Calculated properties

At the transition-state theory on r²SCAN+rVV10 level, a single Ge atom adsorbed on Cu(100) (remark: this method missed its lab check on barriers; the prefactor is assumed, and may be tenfold off) shows an atomic exchange rate per path, adatom with surface atom, at 25 °C of 0.23 s⁻¹, an atomic exchange rate per path, adatom with surface atom, at 100 °C of 110 s⁻¹, an atomic exchange rate per path, adatom with surface atom, at 250 °C of 110000 s⁻¹ and an atomic exchange rate per path, adatom with surface atom, at 400 °C of 5.4e+06 s⁻¹.